crystal  symmetry  theory  result
Ca2Y2S5  Cmcm  r2SCAN+rVV10  enthalpy of formation -2.44 eV/atom
O3N2H6S  R3  r2SCAN+D4  magnetization M 0.00 μ_B/atom
RbNaO  P4/nmm  HSE06  enthalpy of formation -1.02 eV/atom
LiTiIrPd  F-43m  r²SCAN  enthalpy of formation -0.65 eV/atom